Computed values

| Crystal | System | Method | Remark | Harmonic frequency ω [1/cm] | Harmonic wavenumber after deuteration (H → D) [1/cm] |
|---|---|---|---|---|---|
| hydroxylated α-cristobalite SiO2(101) (single silanols, 4.9 OH/nm²) | band of the Hf-O stretch of OH bonded to Hf (mixed with the motion of the slab's own bonds; the highest in wavenumber of 3 such; one mode per cell) at the reacting site before the step Hf-O-H* + SiH(NMe2)3 → Hf-O-SiH(NMe2)2* + HNMe2 (earlier: HfCl4 binds at O-H and loses Cl as HCl, then H2O replaces the grafted group's Cl with OH, releasing HCl (three times)), cell area 1.6 nm² | r2SCAN+rVV10 | such values missed their lab check in r2SCAN+rVV10; less sure, as it couples to atoms that were held | 702 | 677 |